Calculated properties

aluminum sulfide [Cc, #9] by GGA-PBE => cell length a 11.43 Å, length of lattice vector b 6.540 Å, lattice parameter c 7.067 Å
tin dioxide [P3121, #152] by GGA-PBEsol => cell length a 5.228 Å, lattice parameter c 6.254 Å, density 5.072 g cm⁻³, average nearest-neighbour interatomic distance 1.956 Å, minimum interatomic distance 1.956 Å; vs experiment: SnO2 (cassiterite (rutile type), P42/mnm): density 6.8 g/cm³
cadmium oxide, slab model of the (110) surface, around 9 angstroms thick, outermost cadmium swapped out for nickel by WC => work function φ 5.13 eV
lithium iron arsenide [P4/nmm, #129] by GGA-PBE => cell length a 3.781 Å, lattice parameter c 6.121 Å; vs experiment: a = 3.76 Å
ordered Hf0.5Zr0.5Se2(010) [P21/m, #11], 5.9 Å thick layer by GGA-PBEsol => VBM depth below vacuum 4.90 eV
antimony trisulfide [Pnma, #62], isolated sheet, 1 monolayer by PBE+D3(BJ) (remark: doubtful) => m_h* (harmonic average over directions) 2.309 m0
tetragonal Mo5Si3 [I4/mcm], In substituting for Si (next to 8 Mo and 2 Si), 16.7% In by GGA-PBEsol => cell length a 9.750 Å, lattice parameter c 4.939 Å, average bond length at the dopant site (10 nearest neighbors) 2.676 Å, atomic volume change ΔΩ/Ω_0 4.335 %
CoNiGe2Si2(11-20) [R-3m, #166], 5.8 Å thick layer by GGA-PBE => work function φ 4.71 eV
rock salt magnesium sulfide(001), 15.5 Å thick layer by r²SCAN => VBM depth below vacuum 5.72 eV
Nb2C [P-3m1], (10-10) surface, 13.6 Å film by GGA-PBE => average nearest-neighbour interatomic distance 2.165 Å, slab thickness between the outermost nuclei 12.17 Å, minimum interatomic distance 2.100 Å
ScSnGeSbSe3S2 [P3m1, #156] by HSE (remark: doubtful: it includes the strain energy of another functional's geometry) => formation energy referenced to the P3m1 phases of ScSnGeSbSe5 and ScSnGeSbS5 30.85 meV per atom
FeSnAs(100) [Pmn21, #31], 7.5 Å thick layer by revPBE (remark: doubtful) => surface energy σ 0.95 J m⁻²
Ge3SSeTe [P3m1], (11-20) surface, 4.0 Å film by GGA-PBEsol => surface energy σ 0.25 J m⁻²
GaNbC2(10-10) [P63mc, #186], 5.9 Å thick layer by GGA-PBE => VBM depth below vacuum 3.57 eV
TiHfCN [R3m], (11-20) surface, 7.9 Å film by GGA-PBEsol => electronic DOS in a window of about ±0.2 eV centered on the Fermi energy 0.283 states/eV per atom
rock salt barium oxide by AM05 => E_form -2.65 eV atom⁻¹; vs experiment: formation enthalpy -553.5 kJ/mol
NbWAl10 [P312, #149], V(Al)^0 center (site 3 of 5), 36-atom supercell, referenced to the pure elements by GGA-PBE => E_form 2.04 eV
Ag3Au3Sn2 [P-6m2, #187], In(Sn) center (site 2 of 2), 1/6 substitution by r²SCAN (remark: doubtful) => electronic DOS in a window of about ±0.4 eV centered on the Fermi energy 0.260 states/eV per atom
ordered KI0.25Br0.5Cl0.25 [I4/mmm, #139] by r²SCAN (remark: doubtful: the cell and its end members may not have kept one structure) => formation energy referenced to the Im-3m phases of K4Br3Cl and K4I3Cl 12.63 meV per atom
thortveitite-type cadmium pyroarsenate(110) [C2/m, #12], 5.6 Å thick layer by GGA-PBE => CBM depth below vacuum 5.50 eV
ordered Sn0.25Si0.5Ge0.25 [P3m1, #156] by PET-OMat-S (machine-learned potential) => formation energy referenced to the P3m1 phases of SnGe3 and SnSi3 16.66 meV per atom
zinc blende Si0.5Ge0.5 by PW91 => calculated min. direct gap 1.571 eV
Ge5Si(100) [Imm2, #44], 4.0 Å film with H-terminated surfaces by PBE0@PBE => calculated band gap 3.31 eV
YSc3AlN5 [Cm, #8], N(i)^0 center, simulation box of 30 atoms by GGA-PBEsol (remark: doubtful) => cell spin magnetic moment 0.262 μ_B, highest spin magnetic moment among all atomic sites 0.046 μ_B
ordered Sr0.25Ca0.75O [C2/m, #12] by rigid-ion Morse (force field) => isotropic shear modulus μ (Hill approximation) 57.94 GPa, Young's modulus (Voigt–Reuss–Hill average) 146.9 GPa
TiTaNbC3(11-20) [P3m1, #156], 9.3 Å thick layer by GGA-PBE (remark: doubtful: it includes the strain energy of another functional's geometry) => surface energy σ 3.33 J m⁻²
tetragonal zirconia, V(Zr)^0 center, 48-atom cell, Zr-rich growth conditions by GGA-PBE (remark: doubtful: it includes the strain energy of another functional's geometry) => E_form 15.79 eV
TiGe2O6 [C2, #5] by LAK => calculated band gap 4.86 eV
wurtzite CdS [P63mc], Br substituting for S, 25% Br by GGA-PBEsol (remark: doubtful) => cell spin magnetic moment 0.002 μ_B, highest spin magnetic moment among all atomic sites 0.001 μ_B
Mg2Zn3CdSSe5 [P3m1] by PET-OMAD-S (machine-learned potential) => E_form -0.83 eV atom⁻¹
Zr2O2TeS [P21] by r²SCAN => longitudinal wave speed c_L in a polycrystal 5.524 km s⁻¹, speed of sound (shear waves, polycrystal) 2.766 km s⁻¹, Debye temperature Θ_D from the average sound velocity 357.9 K
InGa2AlAs4 [P3m1], neutral As-on-Ga antisite (site 2 of 2), 32-atom cell, from the pure elements by PET-OMat-S (machine-learned potential) => E_form 1.64 eV